When the Cl-for-O substitution in amorphous In-Zn oxide with 2 In to every 1 Zn is calculated with r²SCAN (remark: a learned potential made the glass; not checked against measurements), the width (standard deviation) of the distribution over sites of V_O filling energies (from half a molecule of Cl2, charge going from +2 to +1, E_F = E_CBM) is 1.11 eV.
When Cl occupying the oxygen site in amorphous 4:2:3 In-Ga-Zn oxide is calculated with HSE06 (remark: a learned potential made the glass; not checked against measurements), the width (standard deviation) of the distribution over sites of V_O filling energies (from half a molecule of Cl2, charge going from +2 to +1, E_F = E_CBM) is 0.51 eV.